DyP (Fm-3m) by r2SCAN+rVV10 => volume 22 Å^3/atom
Ni2 Re1 (Immm) by r2SCAN => volume 12 Å^3/atom
Heusler Co2TaAl by r2SCAN => volume 13 Å^3/atom
Ag3 In1 Zn1 (P-1) by r2SCAN => volume 18 Å^3/atom